Computed values

LAK on r2SCAN geometries predicts that an In atom (with a share of the trapped electrons; neighbours O at 2.13, 2.20, 2.25 and 2.26 Å; nearest metal Zn at 2.61 Å; 2.6 Å from the defect) at interstitial H (charge -1; as a hydroxyl; nearest metals Zn at 2.3 Å, Ga at 2.3 Å, In at 2.6 Å, In at 2.8 Å and In at 2.8 Å) in low-density a-InGaZnO₄ (ρ = 4.75 g/cm³) (remark: such values missed their lab check, which had only other elements; a learned potential made the glass; it may ionize in a larger cell; metals trap two of the electrons, and in HSE06 such forms are almost never as stable as charge +1; includes a lasting rearrangement of the glass) has a quadrupole coupling C_Q of ¹¹⁵In of -249 MHz and a field-gradient asymmetry η of 0.56.
LAK on r2SCAN geometries gives an In atom (bonded to 6 O at 2.13 to 2.33 Å) in non-crystalline In–Ga–Zn oxide with [In]:[Ga]:[Zn] = 3:2:1 (defect-free, melt-quenched sample 2) (remark: such values missed their lab check, which had only other elements; a learned potential made the glass) a quadrupole coupling C_Q of ¹¹⁵In of 177 MHz.
r2SCAN predicts that an In atom (bonded to 5 O; 3.66 Å from the defect) at an O vacancy holding two H (charge 0; as two H on metals; the missing O was bonded to 1 In and 3 Zn; nearest metals Zn at 2.1 Å, Zn at 2.1 Å, Zn at 2.3 Å, In at 2.3 Å and Zn at 3.2 Å) in a-InZnO (In:Zn = 1:3) (remark: such values missed their lab check, which had only other elements; a learned potential made the glass; the sign means little, as η is near 1) has a quadrupole coupling C_Q of ¹¹⁵In of 164 MHz and a field-gradient asymmetry η of 1.
LAK on r2SCAN geometries gives an In atom (bonded to 5 O; to 6 O without the defect; 3.60 Å from the defect) at an O vacancy (charge +2; the missing O was bonded to 1 In and 2 Ga; nearest metals Ga at 2.1 Å, In at 2.4 Å, Ga at 2.6 Å, In at 3.3 Å and In at 3.3 Å) in amorphous In-Ga oxide (In:Ga = 2:1) (remark: such values missed their lab check, which had only other elements; a learned potential made the glass) a quadrupole coupling C_Q of ¹¹⁵In of -355 MHz.
r2SCAN gives an In atom (bonded to 5 O; to 6 O without the defect; 3.54 Å from the defect) at an O vacancy (charge 0; the missing O was bonded to 4 Zn; nearest metals Zn at 1.5 Å, Zn at 1.8 Å, Zn at 1.9 Å, Zn at 3.2 Å and Zn at 3.3 Å) in non-crystalline In–Ga–Zn oxide with [In]:[Ga]:[Zn] = 1:1:4 (remark: such values missed their lab check, which had only other elements; a learned potential made the glass) a quadrupole coupling C_Q of ¹¹⁵In of -185 MHz and a field-gradient asymmetry η of 0.63.
r2SCAN predicts that an In atom (bonded to 6 O at 2.11 to 2.43 Å) in non-crystalline In–Ga–Zn oxide with [In]:[Ga]:[Zn] = 2:1:1 (defect-free, melt-quenched sample 7) (remark: such values missed their lab check, which had only other elements; a learned potential made the glass) has a quadrupole coupling C_Q of ¹¹⁵In of -138 MHz and a field-gradient asymmetry η of 0.29.
r2SCAN predicts that an In atom (neighbours O at 2.10, 2.12, 2.13, 2.31 and 2.41 Å; H at 1.82 Å; nearest metal Zn at 3.11 Å; 1.82 Å from the defect) at interstitial H (charge -1; as H on metal; nearest metals In at 1.8 Å, In at 2.0 Å, In at 2.9 Å, In at 2.9 Å and In at 3.0 Å) in amorphous In-Zn oxide (In:Zn = 1:1) (remark: such values missed their lab check, which had only other elements; a learned potential made the glass; usually not the lowest form at this charge) has a quadrupole coupling C_Q of ¹¹⁵In of 328 MHz and a field-gradient asymmetry η of 0.51.
r2SCAN gives an In atom (bonded to 5 O; 2.53 Å from the defect) at interstitial H (charge +1; as a hydroxyl; nearest metals Zn at 2.4 Å, In at 2.5 Å, Ga at 2.6 Å, Ga at 2.9 Å and In at 2.9 Å) in non-crystalline In–Ga–Zn oxide with [In]:[Ga]:[Zn] = 3:1:2 (remark: such values missed their lab check, which had only other elements; a learned potential made the glass; includes a lasting rearrangement of the glass) a quadrupole coupling C_Q of ¹¹⁵In of 77 MHz and a field-gradient asymmetry η of 0.89.
LAK on r2SCAN geometries gives an In atom (bonded to 5 O; 3.79 Å from the defect) at interstitial H (charge -1; as H on metal; nearest metals In at 1.9 Å, In at 2.0 Å, In at 2.8 Å, In at 2.8 Å and In at 3.3 Å) in glassy In₂O₃ (remark: such values missed their lab check, which had only other elements; a learned potential made the glass; usually not the lowest form at this charge) a quadrupole coupling C_Q of ¹¹⁵In of 159 MHz.
r2SCAN predicts that an In atom (bonded to 5 O at 2.10 to 2.24 Å) in amorphous In-Ga-Zn oxide (In:Ga:Zn = 4:1:1) (defect-free, quenched sample 4) (remark: such values missed their lab check, which had only other elements; a learned potential made the glass) has a quadrupole coupling C_Q of ¹¹⁵In of 245 MHz and a field-gradient asymmetry η of 0.67.
HSE06 on r2SCAN geometries predicts that an In atom (neighbours O at 2.10, 2.18, 2.20, 2.24 and 2.27 Å; H at 1.87 Å; nearest metal In at 2.98 Å; 1.87 Å from the defect) at an O vacancy holding two H (charge 0; as two H on metals; the missing O was bonded to 3 In; nearest metals In at 1.9 Å, In at 2.2 Å, In at 2.3 Å, Zn at 2.9 Å and Zn at 3.2 Å) in non-crystalline In–Ga–Zn oxide with [In]:[Ga]:[Zn] = 4:2:3 (remark: such values missed their lab check, which had only other elements; a learned potential made the glass) has a quadrupole coupling C_Q of ¹¹⁵In of 181 MHz and a field-gradient asymmetry η of 0.53.
r2SCAN predicts that an In atom (bonded to 5 O at 2.03 to 2.19 Å) in amorphous In-Ga-Zn oxide (In:Ga:Zn = 2:2:1) (defect-free, quenched sample 5) (remark: such values missed their lab check, which had only other elements; a learned potential made the glass) has a quadrupole coupling C_Q of ¹¹⁵In of -225 MHz and a field-gradient asymmetry η of 0.57.